[DFT (PBEsol)] tetragonal Rh₂FeNb₃ (P4/mmm): formation energy per atom = -0.28 eV/atom
[r²SCAN+SOC] hexagonal Al₃Cu₂Sc (P6/mmm): D(E) averaged from about 0.2 eV below to about 0.2 eV above E_F = 0.263 states/eV per atom
[SOGGA] trigonal RuMo₂NbN₄ (P3m1): V/N = 9.9 Å³ per atom
[HISS] hexagonal Ga₃Cu₂La (P6/mmm), biaxially strained by -1.6% in the (10-10) plane (remark: doubtful): energy difference ΔE with respect to the unstrained lattice = 4.385 meV atom⁻¹
[DFT (PBEsol)] rhombohedral NaGeCl₃ (R3c): average high-frequency dielectric constant = 3.421, static refractive index n(0) averaged over directions = 1.850, extraordinary minus ordinary refractive index = -0.004
[AM05] monoclinic SnAg₄Cu (C2/m): D(E) averaged from about 0.2 eV below to about 0.2 eV above E_F = 0.264 states/eV per atom
[HSE06 hybrid DFT] rhombohedral Bi₂Li₃Cs₃ (R-3m): calculated band gap = 1.17 eV
[PET-MAD-S 1.6+D3(BJ) (machine-learned potential)] rhombohedral TaKF₆ (R-3m): formation energy per atom = -3.53 eV/atom
[r2SCAN meta-GGA] Hf2GaC (P63/mmc): ρ = 11.24 g/cm³, mean NN distance = 2.432 angstrom, length of lattice vector a = 3.279 angstrom, c = 13.92 angstrom, mean distance between the carbon site and the 6 closest atoms = 2.266 angstrom
[LAK] zincblende SiGe (F-43m): calculated band gap = 1.18 eV; vs measured: Si0.5Ge0.5 (alloy, amorphous): optical gap 1.45 eV (film, hydrogenated a-Si,Ge:H, about 50 at.% Ge, glow discharge, Tauc plot)
[r2SCAN meta-GGA] orthorhombic Cu₂V₂TiTa₃ (Pmm2): magnetic moment = 0.20 μ_B/atom
[r2SCAN meta-GGA] rhombohedral ZnCo₄V₃ (R-3m), cell parameters taken from Ti₃Co₄Zn (remark: without LO-TO splitting): highest-frequency Γ mode without LO–TO splitting = 255 cm^-1
[optB88-vdW] tetragonal CuPdPtHf (I-4m2): D(E) averaged from about 0.2 eV below to about 0.2 eV above E_F = 0.382 states/eV per atom, average band velocity magnitude at E_F = 5.385 10⁵ m/s
[HSEsol] trigonal GaIn₂Te₂Se (P-3m1), biaxially strained by +3% in the (11-20) plane: calculated band gap = 0.00 eV
[r²SCAN-L] Al2S3 (I41md): calculated smallest direct gap = 3.524 eV; vs measured: Al2S3 (α, P61): band gap 4.1 eV (300 K)
[PET-OMat-S (machine-learned potential)] trigonal Be₂LiNaP₂ (P-3m1): incompressibility = 55 GPa